| formula | symmetry | theory | compression modulus [GPa] |
|---|---|---|---|
| monoclinic Si3PS | #12 | r²SCAN+rVV10 | 40 |